Calculated properties

## gamma-Si₃N₄, +1% biaxial strain in the (111) plane
non-SCC DFTB (tight binding) results
min. optical phonon freq. at Γ (imag. as negative): -470.0 1/cm

## Sc2Mg (space group Cmcm)
PET-OMat-S (machine-learned potential) results
min. optical phonon freq. at Γ (imag. as negative): 97.29 1/cm

## B₃N₂P (space group Imm2, orthorhombic)
r2SCAN results
min. optical phonon freq. at Γ (imag. as negative): 385.0 1/cm
direction-averaged lattice contribution to the thermal conductivity at 300 K: 155.4 W/m-K
average κL at 300 K (isotopically pure): 175.4 W/m-K

## WIr₂Ni (space group I4/mmm, tetragonal)
PBEsol results
min. optical phonon freq. at Γ (imag. as negative): 133.3 1/cm

## V₃B₄ (space group Immm, orthorhombic)
PET-OMat-S (machine-learned potential) results
min. optical phonon freq. at Γ (imag. as negative): 245.8 1/cm

## antiperovskite Ni₃InN
HSE06 results
min. optical phonon freq. at Γ (imag. as negative): 152.7 1/cm

## Hf₃Zn₂In (space group P4/mmm, tetragonal)
MACE-MPA-0 (machine-learned potential) results
min. optical phonon freq. at Γ (imag. as negative): 63.66 1/cm

## ZrRh₂Ag (space group P4/mmm, tetragonal)
HSE06 results
min. optical phonon freq. at Γ (imag. as negative): 114.8 1/cm

## Al₈P₅Sb₃ (space group Pm, monoclinic), +0.75% biaxial strain in the (010) plane
MACE-MPA-0+D3(BJ) (machine-learned potential) results
min. optical phonon freq. at Γ (imag. as negative): 48.22 1/cm

## Ba₃Au₂Cd₂As₄ (space group P3̄m1, trigonal)
r2SCAN results
min. optical phonon freq. at Γ (imag. as negative): 32.92 1/cm

## IrNiCuAl₃ (space group P4mm, tetragonal)
PBEsol results
min. optical phonon freq. at Γ (imag. as negative): 108.1 1/cm

## CsSrInCl₆ (space group P312, trigonal)
PET-MAD-S 1.6 (machine-learned potential) results
min. optical phonon freq. at Γ (imag. as negative): 13.67 1/cm